Simulation summary

Ba₄As₂BrI (No. 166) / LDA (remark: doubtful) / hole effective mass (harmonic mean over directions) 0.996 mₑ
TlAlPAs (No. 8) / MVS / hole effective mass (harmonic mean over directions) 0.261 mₑ
YNbO₄ (No. 13) / r²SCAN / hole effective mass (harmonic mean over directions) 1.776 mₑ / frequency of the highest optical mode at Γ in the computed cell 804.8 1/cm
Sr2PbSnO6 (P21/c) / r²SCAN / hole effective mass (harmonic mean over directions) 2.180 mₑ
ordered InP₀.₇₅Sb₀.₂₅ (No. 121) / N12 / hole effective mass (harmonic mean over directions) 0.100 mₑ / G_Hill 31.41 GPa / polycrystalline Young's modulus (Hill) 80.44 GPa / elastic constant C11 88.95 GPa / elastic constant C12 47.04 GPa
CsKLi₂ZrS₄ (No. 3) / r²SCAN+SOC / hole effective mass (harmonic mean over directions) 1.354 mₑ
CrCdAlF₆ (No. 149) / r²SCAN+rVV10 (remark: doubtful: it relaxed to a cell whose proportions differ from the given one's by over 8%) / hole effective mass (harmonic mean over directions) 1.525 mₑ / maximum site-projected spin moment 2.572 Bohr magnetons
CdZnGeO4 (Imma) / r²SCAN (remark: doubtful: two programs disagree under PBEsol) / hole effective mass (harmonic mean over directions) 1.510 mₑ
Cs2K2OAt2 (I4/mmm) / SG4 (remark: doubtful) / hole effective mass (harmonic mean over directions) 2.369 mₑ
Al₄PN₃ (No. 221) / GGA-PBEsol / hole effective mass (harmonic mean over directions) 0.417 mₑ / G_Hill 157.4 GPa / polycrystalline Young's modulus (Hill) 370.1 GPa / frequency of the highest optical mode at Γ in the computed cell 702.4 1/cm / ν (Hill average) 0.175 / aggregate compressional wave velocity VP 10.53 km/s
BaLaO₂Cl (No. 99) / GGA-PBEsol (remark: doubtful: two programs disagree under PBEsol) / hole effective mass (harmonic mean over directions) 4.942 mₑ
Ba2PtO4 (Cmmm) / GGA-PBEsol (remark: doubtful: the gap is so narrow that the bands may be inverted) / hole effective mass (harmonic mean over directions) 1.085 mₑ
I₃F (No. 36) / PBEsol+D3(BJ) / hole effective mass (harmonic mean over directions) 1.151 mₑ
Ge₂Y₂S₅ (No. 164) / r²SCAN+rVV10 / hole effective mass (harmonic mean over directions) 0.581 mₑ
BeMg3Se4 (R3m) / r²SCAN / hole effective mass (harmonic mean over directions) 0.550 mₑ
LiCu₂PSe₄ (No. 121) / r²SCAN+D4+SOC / hole effective mass (harmonic mean over directions) 0.396 mₑ